Calculated properties

When Sr2AuO2F in R-3m is calculated with DFT (r2SCAN), the K0 is 58 GPa.

We ran DFT (r2SCAN) on MgAg2Sb in I4/mmm and found that its color coordinate L* is 78, its a* is 4, its b* coordinate in CIELAB colour space is 1 and its C*ab is 4.

We ran DFT (r2SCAN) on Sr2BiF8 in Immm and found that its mean atomic volume is 14 Å^3/atom.

We ran r2SCAN+rVV10 shifted to the HSE06 gap on C14H16Cl2N4O4 in C2/c and found that its direct-transition absorption onset at α = 1 × 10⁴ cm⁻¹ is 4.06 eV, its theoretical E_onset − Eg is 0.06 eV, its direct-transition absorption onset at α = 10 × 10⁴ cm⁻¹ is 4.11 eV, its optical absorption coefficient for vertical transitions at a wavelength of 589 nm is 0.00 per μm and its ideal PCE at 0.5 μm absorber thickness (direct transitions only) is 0.0 %.

When PrBr2Cl in P21/m is calculated with r2SCAN+rVV10, the energy separation ΔE to the next valence band is 0.06 eV.

When CaNiSn2 in P21/m is calculated with DFT (r2SCAN), the imaginary part of the interband dielectric function at 3 eV is 13 and the imaginary part of the interband dielectric function at 5 eV is 7.3.

When Sc4SnC2Sb in P-6m2 is calculated with DFT (r2SCAN), the K0 is 103 GPa.

We ran r2SCAN+rVV10 on BaZr4S8 in R-3m and found that its imaginary part of the interband dielectric function at 3 eV is 4.7 and its imaginary part of the interband dielectric function at 5 eV is 4.1.